First-principles data

## PbSn (F222), +1% biaxial strain in the (100) plane
LDA results
density of electronic states g(E) within roughly 0.2 eV on either side of the Fermi level: 0.536 states/eV per atom

## LuSi2 (lutetium disilicide) (P6/mmm, No. 191), +0.5% biaxial strain in the (0001) plane
r²SCAN results
density of electronic states g(E) within roughly 0.2 eV on either side of the Fermi level: 0.537 states/eV per atom
avg. Fermi velocity vF: 7.336 10⁵ m/s
total energy per atom referenced to zero strain: 0.532 meV/atom
mean in-plane stress σ∥ (positive = tensile): 1.102 GPa